Computed values

| Formula | Symmetry | Case | Method | Remark | Result |
|---|---|---|---|---|---|
| monoclinic CdHgSe3Zn | Cm, monoclinic | (010) facet, 6.3 Å slab | HSE | - | electron affinity χ 3.95 eV |
| Ga2TeSe | P63mc | - | PET-MAD-S 1.6+D3(BJ) (machine-learned potential) | - | atomic volume 27.2 Å^3/atom |
| MgAg2InF7 | Imma | Cd substituting for In, 1 in 4 | r²SCAN | - | total magnetic moment per cell 1 μ_B; maximum site-projected spin moment 0.315 μ_B |
| orthorhombic Ca10Hg5In | Cmmm, orthorhombic | near configuration | DFT-LDA | doubtful: it includes the strain energy of another functional's geometry | pairwise interaction energy ΔE_int (positive = repulsive) -0.029 eV |
| orthorhombic Ni3Rh2 | Immm, orthorhombic | (001) facet, 12.8 Å slab | WC | - | electronic density of states near the Fermi level (within about 0.2 eV) 1.870 states/eV per atom; spin polarization P close to the Fermi level -31.61 %; maximum site-projected spin moment 0.798 μ_B |
| trigonal Ag5Co7Cu2 | P3m1, trigonal | - | r²SCAN+rVV10 | - | electronic density of states near the Fermi level (within about 0.4 eV) 0.611 states/eV per atom; spin polarization P close to the Fermi level -55.78 %; maximum site-projected spin moment 1.996 μ_B |
| orthorhombic Cd2La3LiPd3 | Amm2, orthorhombic | - | OFR2 | doubtful: it includes the strain energy of another functional's geometry | formation energy referenced to the P-62m phases of LiLaPd and CdLaPd 3.904 meV per atom |
| hexagonal Mg3Sc3Y | P6_3/m, hexagonal | (0001) facet, 7.8 Å slab | HSE | - | electronic density of states near the Fermi level (within about 0.2 eV) 1.260 states/eV per atom |
| orthorhombic Au6CuLa8Li | Fmm2, orthorhombic | - | GGA-PBEsol | - | E_form -0.58 eV/atom |
| monoclinic CoNiPdPt3Si6 | Pm, monoclinic | - | r²SCAN | - | computed energy band gap 0.00 eV |
| tetragonal Ni2Si3V | P-4m2, tetragonal | neutral Vac_Si (site 3 of 3), simulation box of 24 atoms | GGA-PBEsol | - | electronic density of states near the Fermi level (within about 0.4 eV) 0.629 states/eV per atom; spin polarization P close to the Fermi level 4.00 %; total magnetic moment per cell 0.790 μ_B; maximum site-projected spin moment 0.351 μ_B |
| monoclinic AgBrH3N | P2_1/m, monoclinic | (010) facet, 14.8 Å slab | rev-vdW-DF2 | doubtful: it includes the strain energy of another functional's geometry | surface energy γ 0.18 J/m² |
| monoclinic Au3In2Pd | C2/m, monoclinic | (100) facet, 11.9 Å slab | r²SCAN | doubtful: it includes the strain energy of another functional's geometry | surface energy γ 0.93 J/m² |
| cubic BaFeO3 | Pm-3m | - | r²SCAN | - | electronic density of states near the Fermi level (within about 0.4 eV) 0.160 states/eV per atom; maximum site-projected spin moment 3.407 μ_B |
| monoclinic Po3Rb2 | Cc, monoclinic | neutral V_Rb (site 1 of 2), supercell of 30 atoms, under rubidium-rich conditions | DFT-LDA | doubtful: it includes the strain energy of another functional's geometry | defect formation enthalpy ΔH_f 2.59 eV |
| trigonal Al2As2InP | P3m1, trigonal | neutral V_Al (site 3 of 4), simulation box of 48 atoms | rev-vdW-DF2 | - | maximum site-projected spin moment 0.201 μ_B |
| orthorhombic AgHfInS4 | Imma, orthorhombic | Pb_In, sublattice concentration 1/4 | r²SCAN+SOC | - | substitutional energy 1.49 eV |
| Cl2CuK | - | slab model of the (11-20) surface, thickness ≈ 10 Å, indices referred to the ordered cell, Cs substituted for the outermost K | GGA-PBEsol | - | computed E_g^dir 3.113 eV |
| tetragonal BaP2RhRu | I-4m2, tetragonal | (100) facet, 4.0 Å slab | r²SCAN | doubtful | electronic density of states near the Fermi level (within about 0.2 eV) 0.618 states/eV per atom |
| tetragonal BaScSi | P4/nmm, tetragonal | - | HSEsol | - | computed energy band gap 0.00 eV |
| Sr2SO5 | C2 | - | GGA-PBEsol | - | static dielectric constant 10.5 |
| rhombohedral LiNbO6Sc2 | R3, rhombohedral | W_Nb, sublattice concentration 1/4 | r²SCAN | doubtful: differences from other cells or methods may come from unequal k-meshes, smearings or other settings | maximum site-projected spin moment 0.407 μ_B |
| tetragonal AgCdCuSiTe4 | I-4, tetragonal | Ga_Cd, sublattice concentration 1/5 | MACE-MPA-0+D3(BJ) (machine-learned potential) | - | substitutional energy 0.40 eV |
| Ag6TaNbS8 | P-4m2 | - | HISS+SOC | - | computed maximum bandgap in the neighbourhood of the Fermi energy 2.929 eV; computed energy gap between occupied and unoccupied states 2.929 eV |